At the r²SCAN ΔSCF on r²SCAN+rVV10 geometries level, a surface Zr atom (bonded to 6 O, and to O of the adsorbate; 1.7 Å below the adsorbate-free surface's top heavy atom) beside reacted CF3COOH (split into C2F3O2 (on Zr) and H (on O)) on hydroxylated monoclinic ZrO2(-111) surface (4.5 bridging OH/nm²) (at a coverage of 0.75/nm²) (remark: its lab check passed, but had no case like this; other products may be lower; less sure for a transition metal in a compound) shows a Zr 3d5/2 binding energy shift relative to the substrate peak of 0.20 eV, an initial-state Zr 3d5/2 chemical shift referenced to the substrate signal of 0.12 eV and a Zr 3d5/2 core-level shift from the substrate line (final-state part only) of 0.08 eV.